Simulation summary

Calculations on Be on Si's site next to interstitial F in 4H-SiC [P63mc] (4H polytype, charge 0, spin 1/2, on the hexagonal site of Si, about Cs symmetry, nucleus: Be with 1 F at 1.52 Å and 2 C at 1.71 Å, part of the defect, 2.46 Å from the atom with the most spin) with HSE06 yield a ⁹Be Fermi contact parameter of 1.72 MHz, an axial component b of the beryllium-9 hyperfine tensor (A∥ = A_iso + 2b) of -1.13 MHz, a C_Q(⁹Be) of -2.37 MHz, an electric field gradient asymmetry parameter of 0.60, a net spin within the atom's Voronoi cell of 0.036 electrons and a site-projected net spin of s character (PAW sphere) of -0.001 electrons.